First-principles data

When CHf3N3Zr (I4mm, #107) is calculated with TPSS, the electronic density of states near the Fermi level (within about 0.2 eV) is 0.263 states/eV per atom.

We ran SCAN+rVV10 on SrIr3Ga2 (P6/mmm) (remark: doubtful) and found that its electronic density of states near the Fermi level (within about 0.2 eV) is 0.508 states/eV per atom.

When Ag2Al3La (P6/mmm, #191) (on the lattice of LaPd2Al3) is calculated with r²SCAN, the electronic density of states near the Fermi level (within about 0.2 eV) is 0.250 states/eV per atom.

We ran vdW-DF2 on Cu3Si2Sr (P6/mmm, #191) and found that its electronic density of states near the Fermi level (within about 0.2 eV) is 0.474 states/eV per atom.

When Hf2InMg (Fm-3m, #225) is calculated with GGA-PBEsol, the electronic density of states near the Fermi level (within about 0.2 eV) is 0.866 states/eV per atom, the average band velocity magnitude at E_F is 3.271 10⁵ m/s, the c11 is 87.67 GPa, the c12 is 102.8 GPa and the c44 is 75.49 GPa.

When IrV8 (I4/mmm, #139) is calculated with rev-vdW-DF2, the electronic density of states near the Fermi level (within about 0.2 eV) is 1.115 states/eV per atom.

When Ga4LuTi2 (I4/mmm, #139) is calculated with HSE12+SOC, the electronic density of states near the Fermi level (within about 0.2 eV) is 0.388 states/eV per atom.

We ran vdW-DF-C09 on CaLaIrCu (P3m1) and found that its electronic density of states near the Fermi level (within about 0.2 eV) is 0.514 states/eV per atom and its average band velocity magnitude at E_F is 4.694 10⁵ m/s.

When Ag2Cu2In2TiZr (P-4m2, #115) is calculated with vdW-DF3-opt2, the electronic density of states near the Fermi level (within about 0.2 eV) is 0.476 states/eV per atom.

When NbMoN (P4/nmm) (-1% biaxial strain in the (001) plane) is calculated with BLYP, the electronic density of states near the Fermi level (within about 0.2 eV) is 0.321 states/eV per atom, the E(ε) − E(0) is 4.672 meV atom⁻¹ and the mean biaxial stress (tension positive) is -5.814 GPa.

When NaZr2SbTe2 (R-3m) is calculated with r²SCAN, the electronic density of states near the Fermi level (within about 0.2 eV) is 0.357 states/eV per atom.

We ran r²SCAN on Cu5Ga (Cmmm, #65) (+2% biaxial strain in the (001) plane, other dimensions held) and found that its electronic density of states near the Fermi level (within about 0.2 eV) is 0.312 states/eV per atom, its E(ε) − E(0) is 9.390 meV atom⁻¹ and its mean biaxial stress (tension positive) is 5.885 GPa.

When Au4Zn2Al (I4/mmm) is calculated with HISS+SOC, the electronic density of states near the Fermi level (within about 0.2 eV) is 0.241 states/eV per atom.

When GeHf2 (I4/mcm, #140) (-3% biaxial strain in the (001) plane) is calculated with HSE, the electronic density of states near the Fermi level (within about 0.2 eV) is 0.310 states/eV per atom, the E(ε) − E(0) is 29.56 meV atom⁻¹ and the mean biaxial stress (tension positive) is -9.010 GPa.

We ran DFT-LDA on Ga3AlP2Sb2 (P3m1) and found that its electronic density of states near the Fermi level (within about 0.2 eV) is 0.053 states/eV per atom.

We ran HSE on h-Al2Ti (+2.25% shear strain between [100] and [001]) and found that its electronic density of states near the Fermi level (within about 0.2 eV) is 0.294 states/eV per atom, its E(ε) − E(0) is 2.499 meV atom⁻¹ and its τ is 2.279 GPa.

We ran HSE on Cu7Co (Fm-3m) (remark: not the ground state) and found that its electronic density of states near the Fermi level (within about 0.2 eV) is 0.244 states/eV per atom, its DOS spin polarization near E_F is 1.39 %, its polycrystalline shear modulus in the Voigt-Reuss-Hill approximation is 56.71 GPa, its VRH-averaged elastic modulus E is 148.1 GPa, its c11 is 171.1 GPa and its c12 is 105.4 GPa.

When AlB2-type magnesium diboride (+3% uniaxial strain along [11-20]) is calculated with mBEEF, the electronic density of states near the Fermi level (within about 0.2 eV) is 0.215 states/eV per atom, the average band velocity magnitude at E_F is 8.648 10⁵ m/s, the E(ε) − E(0) is 10.84 meV atom⁻¹ and the longitudinal stress in uniaxial tension (+) or compression (−) is 12.71 GPa.

When alpha-ditungsten carbide (P-3m1, #164) is calculated with GGA-PBEsol, the electronic density of states near the Fermi level (within about 0.2 eV) is 0.470 states/eV per atom and the average band velocity magnitude at E_F is 6.881 10⁵ m/s.

We ran optB86b-vdW on hexagonal tungsten mononitride (P-6m2, #187) and found that its electronic density of states near the Fermi level (within about 0.2 eV) is 0.510 states/eV per atom and its average band velocity magnitude at E_F is 7.138 10⁵ m/s.

When Al4AsSb3 (R-3m, #166) (at 6 GPa) is calculated with vdW-DF3-opt2, the electronic density of states near the Fermi level (within about 0.2 eV) is 0.396 states/eV per atom.

We ran r²SCAN on Ti2TaNb3 (Cmmm) and found that its electronic density of states near the Fermi level (within about 0.2 eV) is 1.636 states/eV per atom.

When C15b Cu4MgSn (-1% biaxial strain in the (001) plane) is calculated with r²SCAN, the electronic density of states near the Fermi level (within about 0.2 eV) is 0.142 states/eV per atom, the E(ε) − E(0) is 1.968 meV atom⁻¹ and the mean biaxial stress (tension positive) is -2.237 GPa.

We ran TPSS on NbNiGe (F-43m) (on the lattice of NbNiSn) and found that its electronic density of states near the Fermi level (within about 0.2 eV) is 1.143 states/eV per atom, its average band velocity magnitude at E_F is 2.544 10⁵ m/s and its maximum local spin moment is 0.000 Bohr magnetons.